Formula, Symmetry, Case, Functional, Remark, Result, expt.
ordered Na1.5Li1.5Sb, No. 156, "(11-20) slab, slab thickness = 10.1 Å", PBE+D3, -, calculated band gap 0.70 eV, -
ordered Ba0.5Ca0.5, No. 221, "(110) slab, slab thickness = 9.8 Å", DFT-PBEsol, -, surface energy 0.42 J/m2, -
Mg3ZnS4, Cmmm, "neutral S vacancy (next to 4 Mg and 2 Zn), 32-atom cell", DFT-PBEsol, -, mean outward shift of the defect site's first shell of neighbours -0.173 Å; largest shift of a host atom 0.752 Å, -
MgGeO3, No. 12, -, DFT-PBEsol, -, mean distance from Ge to its nearest neighbour 1.738 Å, -
CaFe2PAs, No. 107, "(100) slab, slab thickness = 7.8 Å", DFT (LDA), doubtful, work function 4.44 eV, -
zinc-blende AlP, No. 216, -, DFT-r2SCAN, doubtful: it includes the strain energy of another functional's geometry, energy of formation -0.75 eV/atom, formation enthalpy = -39.8 kcal/mol (298 K)
L12 PtNi3, Pm-3m, "(111) surface, 8.3 Å film", DFT-PBEsol, -, surface energy 2.09 J/m2, -
YRu2Si2, No. 139, "(100) slab, slab thickness = 4.1 Å", DFT-PBEsol, -, density of states within about 0.2 eV of the Fermi level 0.904 states/eV per atom, -
VFeB2, No. 38, "(010) slab, slab thickness = 6.0 Å", DFT-PBE, -, surface energy 3.61 J/m2, -
cubic Ti2C, -, "(001) slab, slab thickness = 6.4 Å", DFT-PBEsol, -, work function 3.88 eV, -
ilmenite-type MgSnO3, R-3, -, DFT (LDA), -, lattice constant a 5.234 Å; lattice constant c 13.94 Å; density 5.758 g/cm³; mean distance to the nearest neighbour 2.028 Å; shortest distance between two atoms 2.026 Å, a = 5.234 Å (rhombohedral)
CoNi2Fe, No. 123, -, EAM (force field), -, transverse speed of sound in a polycrystal 2.712 km/s; elastic Debye temperature 404.9 K, -
layered LiMoO2, No. 166, "(11-20) slab, slab thickness = 8.3 Å", DFT-PBEsol, -, work function 3.29 eV, -
Sr2ZrTiO6, P4mm, -, rigid-ion Morse (force field), doubtful, volume 13.2 Å³/atom, -
In2BAs3, No. 156, "neutral In self-interstitial (In_i), +3% biaxial epitaxial strain on (0001) (ordered-phase indexing), 24-atom simulation cell", DFT-PBE, -, largest shift of a host atom 0.387 Å, -
BaCO3, No. 160, "(11-20) slab, slab thickness = 5.4 Å", DFT-PBE, -, ionization energy 5.25 eV, -
RbAu, Pm-3m, -, DFT-PBE, -, calculated band gap 0.24 eV, -
In2Si2O7, No. 12, "(110) slab, slab thickness = 10.5 Å", PBE+D3, -, electron affinity 5.13 eV, -
Cd2HgS2Te, No. 156, "(11-20) slab, slab thickness = 8.6 Å", DFT-r2SCAN, -, electron affinity 4.29 eV, -
ordered Si0.5Ge0.5, No. 166, "In substitutional on Si (In_Si), site fraction 1/14", WC, doubtful: it includes the strain energy of another functional's geometry, substitution energy 1.07 eV, -
tetragonal Pt2Si, -, -, DFT-PBE, -, density of states within about 0.2 eV of the Fermi level 0.253 states/eV per atom; mean Fermi velocity 10.44 10⁵ m/s, -
Ti2PtNiSi2, No. 31, "neutral Si vacancy (V_Si) (next to 3 Ni, 1 Pt and 5 Ti), supercell size: 24 atoms, reference: pure elements", DFT-PBEsol, -, defect formation energy 3.94 eV, -
Sn4GeCSi10, Pm, -, DFT-PBE, -, density 3.851 g/cm³; mean distance to the nearest neighbour 2.328 Å; lattice constant a 6.931 Å; lattice constant b 3.994 Å; lattice constant c 13.29 Å; β of the conventional cell 100.0 °, -
YScInN3, No. 44, "(010) slab, slab thickness = 9.4 Å", SevenNet-l3i5 (machine-learned potential), -, surface energy 0.80 J/m2, -
zinc-blende HfC, -, "(110) slab, slab thickness = 14.3 Å", DFT (LDA), doubtful: it includes the strain energy of another functional's geometry, surface energy 2.24 J/m2, "HfC (phase not stated): mean surface energy = 2.13 J/m² (1723 K, multiphase equilibrium)"
ordered LiCl0.75Br0.25, No. 166, -, DFT (LDA), -, volume 16.4 Å³/atom, -
Ga2AlAs3, No. 44, -, DFT-PBEsol, -, lattice constant a 4.025 Å; lattice constant b 12.07 Å; lattice constant c 5.684 Å; density 4.705 g/cm³; mean distance to the nearest neighbour 2.461 Å; shortest distance between two atoms 2.458 Å, -
In2GaP2As, No. 44, "(010) slab, slab thickness = 12.2 Å", HSE06@PBE, -, electron affinity 3.65 eV, -
SnCuO2, P4mm, "sheet, 2 layers", PBE+D3(BJ), doubtful, cleavage energy 0.39 J/m2, -
beta-Y2Si2O7, No. 12, "Al substitutional on Si (Al_Si), 25% Al substitution", DFT-PBEsol, -, lattice constant a 6.804 Å; lattice constant b 9.094 Å; lattice constant c 4.833 Å; mean distance from the doped site to its 4 nearest neighbours 1.763 Å; change in volume per atom 2.278 %, -
WS3, P4/ncc, "sheet, 2 layers", GLLB-SC, -, calculated smallest direct gap 1.673 eV, -
AlN, -, "neutral interstitial H (H_i), 48-atom simulation cell", DFT-r2SCAN, -, net spin moment of the cell 1 μB; largest spin moment on one atom 0.295 μB, -